Calculated properties

crystal	symmetry	case	functional	remark	average electron effective mass [m₀]
ordered W0.2Mo0.8Se2	Cm	nanosheet, 1 layer	rVV10	-	0.54
Na4In3RhSe8	R-3m	-	PBEsol	-	0.37
CsKPtTe2	Imm2	-	HSE06	doubtful	0.46
CdSnAt4	P2_1/m	-	v2-sregTM	-	0.27
Zn5S2Te3	I-4m2	-	r2SCAN	-	0.14
Mg2Cd3S2Se3	Cm	-	MS-B86bl	-	0.18
spinel MgSc2Se4	-	-	PBEsol	-	0.43
AgHg2AlS4	I-42m	-	HSE06	-	0.16
InAl2GaP2Sb2	P1	-	r2SCAN	doubtful	0.20
FeBi2F8	C2/m	-	r2SCAN+rVV10	-	1.73
YAlO3	Imma	-	vdW-DF-cx	-	0.76
SrInGaO4	Imma	-	r2SCAN+D3(BJ)-ATM	-	0.30
CuCdGaS3	Cm	-	PBEsol	doubtful: the gap is so narrow that the bands may be inverted	0.08
ordered Mg0.75Hg0.25Se	P-43m	-	mBEEF	-	0.19
Be6CdHgS8	F-43m	-	r2SCAN	-	0.23
Ca9TeSe2C9	P-62m	-	r2SCAN	doubtful	1.24